Simulation summary

A neutral hydrogen interstitial (H(i)) in monoclinic Pb7Se3Te4 (Cm, monoclinic) (42-site supercell, all Δμ = 0 relative to the elemental phases) was studied in mBEEF (remark: doubtful: it includes the strain energy of another functional's geometry), where its ΔEf equals 1.78 eV.